Computed values

Crystal & Symmetry & Case & Theory & Remark & Highest Γ-point phonon frequency [cm⁻¹] \\
\hline
HgPb7Se7Te & P3m1 & - & PET-OMat-S (machine-learned potential) & without LO-TO splitting & 149 \\
Ca2PdH4 & I4/mmm & - & LDA & without LO-TO splitting & 1803 \\
C10H10Br4 & P21/c & - & rVV10 & without LO-TO splitting & 3107 \\
C10H4Br2N4S4 & P21/c & at 2 GPa & rVV10 & without LO-TO splitting & 3170 \\